DFT results

rev-vdW-DF2 run on O in place of one Cu atom 1.2 Å below the Cu(110) surface, O relaxes off the site (remark: metastable, as a structure with a displaced host atom lies lower) finished: perpendicular height of oxygen measured from the outermost atoms of the clean surface = 0.54 Å, deviation of the oxygen atom from the regular lattice position = 1.70 Å, distance from the oxygen atom to its nearest copper neighbor = 2.00 Å, atoms-in-molecules (AIM) charge of oxygen = -1.01 e, maximum host-atom displacement Δr_max = 0.35 Å
rev-vdW-DF2 run on single oxygen solute atom on a substitutional site 2.2 Å below the (111) surface of iridium, off-site relaxation of O finished: perpendicular height of oxygen measured from the outermost atoms of the clean surface = -0.92 Å, deviation of the oxygen atom from the regular lattice position = 1.27 Å, distance from the oxygen atom to its nearest iridium neighbor = 1.98 Å, atoms-in-molecules (AIM) charge of oxygen = -0.76 e, maximum host-atom displacement Δr_max = 0.17 Å
rev-vdW-DF2 run on substitutional O at a top-layer Al site of the Al-terminated RuAl(100) surface, off-site relaxation of O (remark: metastable, as the impurity lies lower away from the site) finished: perpendicular height of oxygen measured from the outermost atoms of the clean surface = 0.39 Å, deviation of the oxygen atom from the regular lattice position = 1.52 Å, distance from the oxygen atom to its nearest aluminum neighbor = 1.76 Å, distance from the oxygen atom to its nearest ruthenium neighbor = 2.14 Å, atoms-in-molecules (AIM) charge of oxygen = -1.20 e, maximum host-atom displacement Δr_max = 0.27 Å